Compound  Symmetry  Case  Theory  Remark  Result
Mg₂CuNiGe₂  -  film with its surfaces parallel to the (010) planes, about 12 Å thick ({001} on the underlying tetragonal axes), with Cd for the outermost Mg  DFT (PBEsol)  -  average nearest-neighbour interatomic distance 2.539 angstrom; vertical distance between the top and bottom atoms 10.08 angstrom; shortest interatomic distance between a substituted site and the remainder of the film 2.782 angstrom
Fe₂Co₃PdPt  Cm  -  DFT (LDA)  doubtful: it includes the strain energy of another functional's geometry  ΔHf 0.0 eV atom⁻¹